First-principles data

Formula & Symmetry & Method & Result \\
\hline
Sr2Pd3Ga5 & Ibam & r²SCAN & cell volume per atom 19.9 Å³ per atom \\
Ta5Mo4 & P-3m1 & r²SCAN & free-carrier plasma energy without interband screening 6.50 eV; lowest bare plasma energy over all polarisations 6.09 eV; energy of the lowest-lying plasmon 14.92 eV; −Re(ε)/Im(ε) at a wavelength of 633 nm 0.00; solar energy absorption of an opaque layer 35 %; luminous transmittance of a 10 nm thick film 19 % \\
AgIn5 & P4/mmm & r²SCAN & reflectance at a wavelength of 450 nm 89 %; reflectance at a wavelength of 550 nm 89 %; reflectance at a wavelength of 633 nm 89 %; reflectance at a wavelength of 650 nm 89 % \\
Cs2PuO2(OH)2 & P-1 & r²SCAN & computed minimum vertical gap between the valence and conduction bands 1.15 eV; computed band gap in the presence of spin-orbit coupling 0.91 eV \\
Ag3RhF8 & C222 & r²SCAN & elastic stiffness constant C44 8.1 GPa; elastic stiffness constant C55 8.7 GPa; elastic stiffness constant C66 3.5 GPa \\
DyFe4Al8 & I4/mmm & r²SCAN & unscreened plasma frequency 3.94 eV; √⟨v_F²⟩ 4.31 ×10⁵ m/s; resistivity–mean free path product (ρλ) 15.5 ×10⁻¹⁶ Ω m²; lowest Drude plasma frequency 3.03 eV; largest intraband plasma frequency 4.33 eV; ρλ along the most favorable axis 12.9 ×10⁻¹⁶ Ω m² \\
ErPtGa & Pnma & r²SCAN & shear modulus of elasticity 35.8 GPa; elastic modulus (E) 98.4 GPa; lateral contraction ratio ν 0.37; crystal density 12.6 g/cm^3; hydrostatic bulk modulus 127 GPa; universal elastic anisotropy index 1.1 \\
Ag3ScSb3Se8 & R-3m & r²SCAN & reflectance at a wavelength of 450 nm 55 %; reflectance at a wavelength of 550 nm 50 %; reflectance at a wavelength of 633 nm 47 %; reflectance at a wavelength of 650 nm 47 % \\